Crystal, Case, Functional, Remark, "W 4f7/2 binding energy (referenced to the Fermi level, calibrated to one measured line) [eV]", W 4f7/2 chemical shift referenced to the substrate's own W 4f7/2 line [eV]
bare (110)-oriented tungsten surface, "surface W atom (bonded to 10 W, and to Cl of the adsorbate; level with the adsorbate-free surface's top heavy atom; one of 7 alike) beside reacted SiCl4 (split into ClSi (on W) and 3 × Cl (on W)), coverage 0.88 per nm²", PBEsol ΔSCF on r²SCAN+rVV10 geometries, "its lab check passed, but had no case like this; other products may be lower", 31.26, -0.13